NaAgSbBr6 in No. 149
functional: r2SCAN+rVV10
mean atoms-in-molecules (AIM) basin volume for Na: 9.8 Å3
mean atoms-in-molecules (AIM) basin volume for Ag: 19.4 Å3
mean atoms-in-molecules (AIM) basin volume for Sb: 18.0 Å3
mean atoms-in-molecules (AIM) basin volume for Br: 37.1 Å3

DyCr2Si2 in No. 139
functional: DFT (r2SCAN)
largest sphere-integrated spin magnetic moment (4f moments omitted): 2.87 μB

Sr2MnPd3Sb4 in No. 115
functional: DFT (r2SCAN)
bulk modulus: 75 GPa

C10H15Cl2CrO in No. 2
functional: r2SCAN+rVV10
nearest-neighbour H–C distance: 1.09 Å
closest C–C contact distance: 1.40 Å
nearest-neighbour Cr–O distance: 1.57 Å
nearest-neighbour Cr–Cl distance: 2.22 Å

NaLi2TlF6 in No. 146
functional: DFT (r2SCAN)
enthalpy of formation: -2.67 eV per atom

fenaksite (KNaFeSi4O10)
functional: r2SCAN+U
μ0M: 0.20 T

Rb2TeSe4 in No. 12
functional: r2SCAN+rVV10 shifted to the HSE06 gap
long-wavelength refractive index: 2.76
high-frequency dielectric constant ε∞: 7.61
real refractive index (589 nm): 3.49
long-wavelength birefringence: 0.449
Δn at 589 nm: 0.453
lowest photon energy with direct absorption coefficient α_dir ≥ 1 μm⁻¹: 1.79 eV

Ba2BiFeO6 in No. 225
functional: r2SCAN+U
energy separation to the next valence band of the same spin: 0.52 eV

NiNb2Te2O10 in No. 2
functional: r2SCAN+U
5p orbital population per Te atom (occupied states): 1.8
occupied Te 5p band centre relative to the VBM: -4.47 eV
2p orbital population per O atom (occupied states): 4.9
occupied O 2p band centre relative to the VBM: -2.70 eV

Tl2Sr3Br8 in No. 12
functional: r2SCAN+rVV10 shifted to the HSE06 gap
lowest photon energy with direct absorption coefficient α_dir ≥ 1 μm⁻¹: 5.08 eV
calculated onset–gap separation (E_onset − E_gap): 0.22 eV
lowest photon energy with direct absorption coefficient α_dir ≥ 10 μm⁻¹: 5.39 eV
direct absorption coefficient at 589 nm: 0.00 per μm
ideal solar cell efficiency η (thickness L = 0.5 μm, direct absorption): 0.0 %

Zr4AuC2 in Cmcm
functional: DFT (r2SCAN)
average volume per atom: 16.8 A^3/atom

ZnHf4N3 in No. 194
functional: DFT (r2SCAN)
zinc 3d density of states at the Fermi energy per eV per zinc atom: 0.027
hafnium 5d density of states at the Fermi energy per eV per hafnium atom: 0.52
nitrogen 2p density of states at the Fermi energy per eV per nitrogen atom: 0.069

CaAtCl in No. 12
functional: r2SCAN+rVV10
me* at 3° from c: 0.77 m_0
electron effective mass along the b axis: 1.2 m_0
electron effective mass at 3° from the normal to the bc plane: 5.4 m_0

Ca2Ni17 in R-3m
functional: DFT (r2SCAN)
(ρλ)_max (worst transport axis): 14.5 ×10⁻¹⁶ Ω m²
spin polarisation of the current: 48 %

Sr2Mg6Ag3 in P-62m
functional: DFT (r2SCAN)
average volume per atom: 26.2 A^3/atom

Pr2(HPO3)3·H2O in No. 14
functional: DFT (r2SCAN)
stiffness coefficient c44: 30.9 GPa
stiffness coefficient c55: 31.3 GPa
stiffness coefficient c66: 23.8 GPa
stiffness coefficient c15: 5.9 GPa
stiffness coefficient c25: -6.1 GPa
stiffness coefficient c35: -0.8 GPa

C22H24N2O8 in No. 2
functional: DFT (r2SCAN)
Eg (r2SCAN, no SOC): 2.05 eV

CsSrSbCl6 in P312
functional: r2SCAN+rVV10 shifted to the HSE06 gap
long-wavelength refractive index: 1.76
high-frequency dielectric constant ε∞: 3.10
real refractive index (589 nm): 1.82
long-wavelength birefringence: 0.012
Δn at 589 nm: 0.016
Abbe number Vd: 19

Tl2HgNp3O12 in C2/m
functional: DFT (r2SCAN)
electric field gradient (EFG) Vzz at thallium nuclei: -10.9 ×10²¹ V/m²
asymmetry parameter of the electric field gradient at Tl: 0.85

Mn2ZnC in No. 160
functional: DFT (r2SCAN)
largest local spin moment inside an integration sphere: 2.55 μB

Tl5Zr2F13 in C2/m
functional: DFT (r2SCAN)
average volume per atom: 18.7 A^3/atom

AgFeO3 in No. 148
functional: r2SCAN+U
logarithmic volume derivative of the magnetic moment: -0.12
bulk modulus (K): 165 GPa

Ca2MnTiO6 in No. 14
functional: r2SCAN+U
valence-band hole effective mass at an angle of 5° to a: 4.6 m_0
hole mass along the b-axis: 4.8 m_0
effective hole mass along a direction tilted 5° from the normal to the a–b plane: 6.7 m_0

Zr2B in C2/m
functional: DFT (r2SCAN)
zirconium 4d density of states at the Fermi energy per eV per zirconium atom: 0.46
boron 2p density of states at the Fermi energy per eV per boron atom: 0.11